1. GaSb, lithium replacing gallium, at the chemical-potential limit giving the lowest formation energy, Δμ(Li) = -0.98 eV, Δμ(Ga) = -0.42 eV (elemental references): r²SCAN+rVV10 with HSE06 band edges + a hydrogenic model with r²SCAN's band mass (remark: an unsure finite-size correction; not checked against measurements) formation energy with Fermi level at valence band top (charge 0) 1.74 eV, formation energy with Fermi level at valence band top (charge -1) 1.75 eV
2. WC (P-6m2), free-standing 1.59 nm diameter [0001] nanowire, 54 atoms per repeat, as W27C27: r2SCAN (remark: magnetic here, unlike the bulk, perhaps spuriously; functionals differ widely on its moments) largest atomic magnetic moment 0.36 μB, lowest atomic magnetic moment (negative if opposed to the largest) -0.25 μB, net sum of the atomic magnetic moments (per 54-atom cell) 0.62 μB
3. near-interface W vacancy in the amorphous HfO2/monolayer WSe2 stack, monolayer WSe2 side of interface 1, 3.2 Å in, site with 6 Se neighbours: HISS (remark: one site in one model; the carrier is trapped on other atoms nearby; the same calculation in HSE06 missed its lab check) transition level above valence band of monolayer WSe2 (-1/-2) 0.79 eV
4. an O vacancy near the interface of Al2O3 on As-terminated GaAs(001), 4.7 Å into the amorphous Al2O3 from interface 1, the upper As-terminated (001) face of GaAs against Al2O3, at a site bonded to 2 Al: TASK (remark: one site in one model; one charge is only metastable; a lower structure may be missing; the same calculation in HSE06 missed its lab check) transition level above valence band of GaAs (+2/+1) -0.33 eV, transition level above valence band of GaAs (+2/0) -0.66 eV
5. gas-phase dissociative electron attachment e⁻ + Zr(OMe)4(NHMe2) → Zr(OMe)4⁻ + HNMe2: r²SCAN-D4//ωB97X-D3(BJ) (remark: not checked against measurements) thermochemical threshold energy at 0 K 1.05 eV
6. diffusion of the pair of substitutional Ta and a vacancy on Al sites along the (211) twin boundary in θ-CuAl2: RPBE (remark: not checked against measurements; a lower path may exist) migration barrier (along [01-1]) 1.26 eV, migration barrier (in the plane, perpendicular to [01-1]) 1.26 eV, migration barrier in the easiest direction minus the bulk's -0.09 eV, migration barrier in the easiest direction minus the bulk's, plus the segregation energy -0.55 eV
7. bare Ir(111), band of the C-C stretch of CH bonded to two C and Pt (mixed with the bend of CH bonded to two C and Pt; bend of CH bonded to two C, Ir and Pt; the highest in wavenumber of 3 such; one mode per cell) at the reacting site after the step Pt(MeCp)Me3 → C9H15Pt* + H* (Pt(MeCp)Me3 dissociates at a C-H bond of the ring's methyl), 1.0 nm² cell: PBEsol (remark: not checked against measurements; the product may have lower forms) infrared intensity (per cell, field normal to the surface) 0.6 km/mol
8. a-Ga-Zn-O (cation ratio Ga:Zn = 1:1), O atom (bonded to 2 Ga and 1 Zn at 1.84 to 2.04 Å), defect-free quenched configuration #3: r2SCAN (remark: such values missed their lab check; a learned potential made the glass) quadrupole coupling C_Q of ¹⁷O 5.49 MHz, field-gradient asymmetry η 0.68
9. Ti-doped ZnO (P63mc, 6.25% of Zn sites substituted, 2.6×10²¹ cm⁻³), periodic array of neutral dopants, undoped r2SCAN lattice, site symmetry m, no SOC: LAK on r²SCAN geometries (remark: not checked against measurements; another form is close in energy, and other methods may prefer it) band velocity relative to the undoped band's (corrected for the array's band folding, at the Fermi surface) 0.96, spectral weight kept by the unfolded band (at the Fermi surface) 92 %, share of the band on Ti (at the Fermi surface) 5.6 %, share of the band on the replaced atom before doping (at the Fermi surface) 2.7 %
10. hydrogen interstitial defect in a-In-Hf-O, In/Hf = 5/1: HSE06 (remark: a learned potential made the glass; not checked against measurements; only 7 of 18 sites gave a value; in r2SCAN it would probably ionise first at some sites; a larger cell would probably lower r2SCAN's barrier at some sites) standard deviation over sites of the lowest single-hop barrier (charge -1, from H on metal to a hydroxyl) 0.28 eV
11. Sn_Zn-doped MgZnO2 (Pmc2_1, 3.12% of Zn sites, 6.6×10^20 cm^-3), ordered alloy, periodically repeated neutral dopants, lattice constants fixed at the undoped r2SCAN values, no SOC: r2SCAN (remark: not checked against measurements) calculated mean energy of the impurity band in the gap (above the valence band edge) 1.87 eV, calculated bottom of the impurity band in the gap (above the valence band edge) 1.73 eV, calculated top of the impurity band in the gap (above the valence band edge) 1.90 eV, filling of the impurity band in the gap 100 %, share on Sn of the impurity band in the gap 27 %, share on Sn's neighbors of the impurity band in the gap 54 %
12. amorphous In-Ga oxide (In:Ga = 1:2), Ga atom (bonded to 4 O; 3.90 Å from the defect) at interstitial H (charge +1; as a hydroxyl; nearest metals Ga at 2.4 Å, In at 2.6 Å, Ga at 3.1 Å, Ga at 3.2 Å and In at 3.2 Å): r2SCAN (remark: such values missed their lab check; a learned potential made the glass; includes a lasting rearrangement of the glass) quadrupole coupling C_Q of ⁷¹Ga -16.9 MHz, field-gradient asymmetry η 0.18
13. isolated Si adatom on the bare InP(110) surface: HSE06+D3(BJ)//r²SCAN+rVV10 (remark: not checked against measurements; the adatom is metastable, as it's lower once it enters or rearranges the surface) adsorption energy from the free atom (negative if bound) -2.902 eV
14. reaction of H3O⁺(aq) with the SnO model cluster Sn(OH)-OSnOH that hydrolyzes the Sn–O bond, reactants plus 3 explicit H2O, etchant conc. 1 M, hydrolysis route: r²SCAN-D4/SMD//B3LYP-D4 (remark: this method missed its lab check; the change with temperature is unreliable; rough, as its top isn't a saddle; the metal has fewer neighbors than in many solids, so may react far more easily than its film; the metal may hold too few waters; ωB97M-V's barriers on metals are below measured ones; forms with a further bridge, which can be much lower, were left out) log10 of the Eyring rate per bond in s⁻¹ (80 °C, 1 mol/L of etchant) 7.3, log10 of the Eyring rate per bond in s⁻¹ (160 °C, 1 mol/L of etchant) 8.4
15. the reaction Hf(NH2)Cp2Cl2* → HfCp2Cl2* + NH2* on Hf/N-terminated HfN(100): harmonic transition-state theory on optB88-vdW//rev-vdW-DF2 (remark: the same calculation in rev-vdW-DF2 missed its lab check on barriers; an adsorbate's ring lies on the surface, and has nearly left its metal) log10 of the forward rate constant in s⁻¹ (200 °C) -2.1, log10 of the forward rate constant in s⁻¹ (300 °C) 0.6, log10 of the forward rate constant in s⁻¹ (400 °C) 2.4
16. interstitially incorporated O close to where the SiO2 film meets the 4H-SiC(1-100) substrate, host a-SiO2, depth from interface 2: 0.1 Å, bonded neighbors: 3 Si at q = +2, 2 Si at q = -2: HSE06 (remark: one site in one model; includes a wider rearrangement of the stack; the defect moves or rebonds away from this site; this method missed its lab check) transition level above valence band of 4H-SiC (+1/0) 1.18 eV, transition level below conduction band of 4H-SiC (+1/0) 1.95 eV, transition level above valence band of amorphous SiO2 (+1/0) 3.68 eV, transition level below conduction band of amorphous SiO2 (+1/0) 3.79 eV
17. TiN (Fm-3m), in shear on (111) along [1-10], other stresses relaxed: r2SCAN (remark: past the first instability in r2SCAN) true shear stress (at 21% shear strain) 33.6 GPa, true shear stress (at 24.5% shear strain) 34.6 GPa, true shear stress (at 28% shear strain) 33.9 GPa
18. bare α-Al2O3(1-102), ordered monolayer of the phosphonic acid C4H11O3P (R-PO(OH)2 → RPO3H* + H*, R = butyl, H* on a surface anion), 2.74 molecules per nm², 2 per cell: rev-vdW-DF2 (remark: protons moved, so the layer isn't quite the equation's product) number of gauche bonds in the tails 0 per cell, mean number of bonds to the surface 2 per molecule, mean bond length from the molecule's O to the surface's Al 1.83 Å
19. zinc-blende ZnSe (F-43m), Ga on Zn's site, charge +1, no free-carrier scattering, 1e20 defects/cm³, 300 K, relaxation-time approximation: PBEsol (partly with r²SCAN force constants) + T-matrix and Boltzmann transport (remark: the same calculation in r2SCAN missed its lab check on dopants that give free carriers; the defect's scattering is probably a little low) phonon frequency (below which 50% of the heat is carried) 1.2 THz, phonon mean free path (below which 50% of the heat is carried) 190 nm
20. Al3Sc (Pm-3m), Ar randomly substituted for Sc, Sc-site fraction 23%, overall site fraction 5.8/100: LDA on PBEsol geometries (remark: many defects may have changed form on relaxing) density of states at the Fermi level 0.35 states/(eV atom)
21. bare Rh(111) slab, surface Rh atom (bonded to 9 Rh, and to Cl of the adsorbate; level with the adsorbate-free surface's top heavy atom; one of 6 alike) beside intact adsorbed MoOCl4, surface coverage 1.01 nm⁻²: RPBE ΔSCF on r²SCAN+rVV10 geometries (remark: its lab check passed, but had no case like this; at best metastable, as a reacted form is lower) core-level Rh 3d5/2 binding energy (from the Fermi level, calibrated to one measured line) 306.86 eV, core-level Rh 3d5/2 binding-energy shift (relative to the substrate's own line) -0.36 eV
22. α-cristobalite SiO2(101) with a single-silanol density of 4.9 nm⁻², band of the antisymmetric C-H stretch of CH3 bonded to Si (6 modes per cell) at the reacting site after the step Hf-O-H* + SiMe3(NMe2) → Hf-O-SiMe3* + HNMe2 (earlier: HfCl4 binds at O-H and loses Cl as HCl, then H2O replaces the grafted group's Cl with OH, releasing HCl (three times)), 1.6 nm² supercell: PBEsol (remark: another conformer than in r2SCAN+rVV10; the product may have lower forms) mean length of the stretching bonds 1.104 Å
23. C-type La2O3, lead replacing lanthanum, at the 8a Wyckoff position, CN = 6 (O), d_avg = 2.45 Å, Δμi = 0 for all exchanged species, referenced to the pure elements: r²SCAN with HSE06 band edges (remark: not checked against measurements) formation energy with Fermi level in mid gap 6.54 eV, most stable charge with Fermi level in mid gap -1 e
24. TaC (Fm-3m), substrate-free layer, 2.23 nm thick, parallel to the (100) plane, 10-atomic-layer-thick film: PBEsol on rescaled r²SCAN geometries (remark: not checked against measurements) excess energy over the bulk crystal (0 K) 0.111 eV/atom, excess energy per nominal surface area (0 K) 1.81 J/m²
25. Si dangling bond (backed by three O) with Sb in place of the Si near the interface of nitrided SiO2 on Si(001), within non-crystalline SiO2, 5.9 Å from interface no. 1: r2SCAN (remark: one site in one model; not checked against measurements) passivation reaction energy (negative if exothermic) exchanging atoms with rhombohedral Sb and Si (Fermi level at mid-gap of Si) 1.70 eV
26. Al(CH3)2(Cp)* → Al(CH3)(Cp)* + CH3* on the Al/Ir-terminated IrAl(110) surface: harmonic transition-state theory on rev-vdW-DF2 (remark: this method missed its lab check on barriers; an adsorbate's ring lies on the surface, and has nearly left its metal; close to its periodic image, so may depend on the cell's size) log10 of the forward rate constant in s⁻¹ (200 °C) 10.0, log10 of the forward rate constant in s⁻¹ (300 °C) 10.5, log10 of the forward rate constant in s⁻¹ (400 °C) 10.9, log10 of the backward rate constant in s⁻¹ (300 °C, per site at unit coverages) 6.8
27. diamond cubic Si (Fd-3m), Pt on Si's site next to interstitial F, net spin 1 μB at charge 0 and 0 μB at charge -1, in a metastable form at charge -1: HSE06 (remark: such values missed their lab check) emission width at 0 K (hole capture at charge -1) 0.12 eV
28. an extra Ni atom in amorphous SiOₓ with x = 1.75, charge +3, Fermi level at mid-gap, mean over cells' lowest sites: HSE06 on r²SCAN geometries (remark: not checked against measurements; the glass is a bond-switching model; charge or spin leaves the guest in some cells; an electronic state is unsure) solution energy (against a free Ni atom) 4.25 eV
29. the reaction CoCl2* + SiI3* → CoCl* + SiClI3* on Co/Si-terminated CoSi2(110): harmonic transition-state theory on RPBE//rev-vdW-DF2 (remark: close to its periodic image, so may depend on the cell's size; only an estimate, as no saddle converged) log10 of the forward rate constant in s⁻¹ (200 °C, per site at unit coverages) 0.8, log10 of the forward rate constant in s⁻¹ (300 °C, per site at unit coverages) 3.0, log10 of the forward rate constant in s⁻¹ (400 °C, per site at unit coverages) 4.6, log10 of the backward rate constant in s⁻¹ (300 °C, per site at unit coverages) 4.3
30. the gas-phase protolysis Al(CH3)2Cl + CH3CH(CH3)OH → Al(CH3CH(CH3)O)(CH3)Cl + CH4: ωB97X-D3(BJ) reaction entropy at 298 K and 1 bar -49.2 J/(mol K), zero-point contribution to the reaction enthalpy 1.2 kJ/mol
31. ZnO, ruthenium replacing zinc, total magnetization (μB): 1 for q = +3, 0 for q = +2: HSE06 + one-dimensional multiphonon theory (remark: the repulsion is overstated; such values missed their lab check badly, and real capture can be far faster) direct multiphonon capture cross-section at 300 K (hole capture at charge +2) 3e-23 cm², direct multiphonon capture cross-section at 450 K (hole capture at charge +2) 3.8e-22 cm², direct multiphonon capture coefficient at 300 K (hole capture at charge +2) 2.7e-16 cm³/s, activation energy of the capture cross-section near 300 K (hole capture at charge +2) 0.18 eV
32. bixbyite Y2O3, fluorine replacing oxygen adjacent to silicon replacing yttrium, charge-state-specific ground-state geometry: HSE06 (remark: not checked against measurements) lowest principal value of the elastic dipole (positive if it expands the crystal) (charge +2, Fermi level at the valence band top) -12.4 eV, middle principal value of the elastic dipole (positive if it expands the crystal) (charge +2, Fermi level at the valence band top) -10.2 eV, highest principal value of the elastic dipole (positive if it expands the crystal) (charge +2, Fermi level at the valence band top) -7.5 eV